According to r²SCAN, Ti₂V₂GeSi (P4mm) has an energy of formation of -0.7 eV per atom.

At the PET-MAD-S 1.6 (machine-learned potential) level, Zr₂TaNbGe₂ (P4̄m2) (remark: without LO-TO splitting) shows a top optical phonon of 240 cm⁻¹.

At the r2SCAN+rVV10 level, Fe₂Co₂PtNi (P4/mmm) shows a density of states within about 0.2 eV of the Fermi level of 0.674 states/eV per atom, a spin polarisation near the Fermi level of -63.28 % and a largest spin moment on one atom of 3.022 μB.

At the HSE12s level, ZrRh₂Cu (P4/mmm) (remark: without LO-TO splitting) shows a top optical phonon of 222 cm⁻¹.

At the GGA-PBEsol level, Na₂SnGeTe₄ (Fmm2) shows a volume of 36 Å³ per atom.

At the r²SCAN level, Ni₅In (Cmmm) (remark: without LO-TO splitting) shows a top optical phonon of 260 cm⁻¹.

According to HSE06+D3(BJ), PtTiTe₃S (P3m1) has a net moment of 0.0 μB per atom.

At the r2SCAN+D3(BJ) level, Zn4SeS3Br4 (P1) (remark: without LO-TO splitting) shows a top optical phonon of 467 cm⁻¹.